Computed values

rVV10 run on monoclinic TiSn₂Se₆ [C2/m, #12], -3% biaxial strain in the (001) plane finished: electronic DOS in a window of about ±0.2 eV centered on the Fermi energy = 0.374 states/eV per atom, E_strained − E_unstrained = 11.23 meV atom⁻¹, average in-plane stress (tensile positive) = -2.260 GPa